Calculated properties

formula; space group; system; functional; result
hexagonal La2Si3O9; P6_3/m, No. 176; -; MACE-MPA-0 (machine-learned potential); formation enthalpy -3.28 eV per atom
Ta3Mo3C4; P3m1; +1.6% biaxial strain in the (0001) plane; RPBE; electronic DOS in a window of about ±0.4 eV centered on the Fermi energy 0.481 states/eV per atom
AlInPAs; R3m; +1.6% biaxial strain in the (11-20) plane, other dimensions held; PBE; electron effective mass m* 0.07 m0
trigonal Hf2WSiC4; P3m1, No. 156; -; WC; calculated E_gap 0.00 eV
tetragonal Fe2PtNi5; P4/mmm, No. 123; -; PBEsol; "mass per unit volume 11.00 g/cm³; average distance from each atom to its closest neighbor 2.483 Å; lattice parameter along the a axis 5.061 Å; c 3.536 Å; Fe-site bond length averaged over the 12 nearest neighbours 2.521 Å"
triclinic Mn2SbO5; P-1, No. 2; -; PBE+U; maximum site-projected spin moment 3.980 Bohr magnetons
Co3Ni5Ge2Si2; P3m1; -; PBEsol; mean atomic volume 10.9 Å³/atom
trigonal Cd2ZnS2Se; P3m1, No. 156; -; PET-OMat-S (machine-learned potential); "G_VRH 19.73 GPa; Young's modulus (Voigt–Reuss–Hill average) 52.58 GPa; elastic stiffness constant C11 79.91 GPa; elastic stiffness constant C12 36.99 GPa; elastic stiffness constant C13 34.77 GPa; elastic stiffness constant C33 98.84 GPa"